{"compound": "otherwise clean GaN(10-10)", "system": "band of the Ga-H stretch of GaH bonded to three N (one mode per cell) at the reacting site before the step H* + H* → H2(g) (at two bonded surface atoms (Ga-H and N-H)), 1.3 nm² per periodic cell", "method": "r2SCAN+rVV10", "remark": "not checked against measurements", "infrared intensity (per cell, field normal to the surface) [km/mol]": 56}
{"compound": "a free-standing (101) film of 6 cation layers cut from tetragonal (P42/nmc) Hf0.5Zr0.5O2", "system": "indexed on a 3.6 × 3.6 × 5.2 Å cell, Hf and Zr in alternate planes, with 2 H2O taken up on each face per 45 Å² cell", "method": "r2SCAN+rVV10", "remark": "not checked against measurements; sensitive to the arrangement of H", "mean cation Bader charge in cation layer 1 (counted from the face with the higher vacuum level) [e]": 2.67, "mean cation Bader charge in cation layer 2 (counted from the face with the higher vacuum level) [e]": 2.68, "mean cation Bader charge in cation layer 3 (counted from the face with the higher vacuum level) [e]": 2.68, "mean cation Bader charge in cation layer 4 (counted from the face with the higher vacuum level) [e]": 2.68, "mean cation Bader charge in cation layer 5 (counted from the face with the higher vacuum level) [e]": 2.68, "mean cation Bader charge in cation layer 6 (counted from the face with the higher vacuum level) [e]": 2.67}
{"compound": "one zinc atom incorporated on the silicon sublattice of CoSi at 4.4 Å below the Co/Si-terminated (100) face", "method": "RPBE on rescaled rev-vdW-DF2 geometries", "remark": "the same calculation in rev-vdW-DF2 missed its lab check on pure metals; the clean slab may be magnetic", "substitution energy (Zn taken from solid Zn, Si returned to solid Si) [eV]": 1.22}
{"compound": "the Ti adatom on Si-terminated C49 TiSi2(010)", "system": "ideal cut, lowest-energy termination", "method": "DFT-r2SCAN", "remark": "this method missed its lab check on pure metals' adatoms; its lowest form is Si vacancy plus Ti on Si's site plus 2 × Si adatom; a lower path may exist; this ideal face wouldn't be stable in equilibrium", "migration barrier (along [100]) [eV]": 0.86, "activation energy of diffusion, formation plus migration (along [100], stoichiometric crystal at 300 °C) [eV]": 1.60, "saddle-point energy relative to the unreconstructed defect (along [100]) [eV]": 0.17, "migration barrier (across [100]) [eV]": 0.91, "activation energy of diffusion, formation plus migration (across [100], stoichiometric crystal at 300 °C) [eV]": 1.65, "migration barrier counted from the lowest metastable state on its path (across [100]) [eV]": 0.83}